Ba3Bi4O12 in Im-3 by HSE06 => density of states within about 0.4 eV of the Fermi level 0.065 states/eV per atom